Simulation summary

At the N12 level, a (010)-oriented orthorhombic ordered Cs₀.₅Rb₀.₅Au surface (Amm2) (12.3 Å thick film) shows an ionization potential (IP) of 2.10 eV.